Simulation summary

Calculations on LaIrSn2 (Cmcm) with r²SCAN yield a density of states within about 0.2 eV of the Fermi level of 0.437 states/eV per atom.